DFT results

We ran r2SCAN+rVV10 on CeThN₃H (space group P3m1, #156) and found that its energy of formation is -1.46 eV/atom.

When AlPO₄ (space group C2/c, #15) is calculated with DFT (r2SCAN), the energy of formation is -2.84 eV/atom. Experiment gives AlPO4 (phase not stated) a formation enthalpy of -1733.8 kJ/mol, or -2.9949 eV/atom (single crystal, 298 K).

When Li₂CuP (space group P6₃/mmc, #194) is calculated with DFT (r2SCAN), the energy of formation is -0.64 eV/atom.

We ran r2SCAN+rVV10 on LiCN (space group Pnma, #62) and found that its energy of formation is -0.32 eV/atom. As measured, LiCN (Pnma) has a formation enthalpy of -121 kJ/mol.

When Ti₅N₆ (space group C2/m, #12) is calculated with DFT (r2SCAN), the energy of formation is -1.79 eV/atom.

We ran DFT (r2SCAN) on Na2BaAgH5 (space group I4/mcm) and found that its energy of formation is -0.34 eV/atom.

When TiNbRe2 (space group Fm-3m) is calculated with DFT (r2SCAN), the energy of formation is -0.44 eV/atom.

When LiAlO₂ (space group I-42d, #122) is calculated with DFT (r2SCAN), the energy of formation is -2.94 eV/atom. Experimentally, LiAlO2 (phase not stated) has a formation enthalpy of -1188.7 kJ/mol (298 K).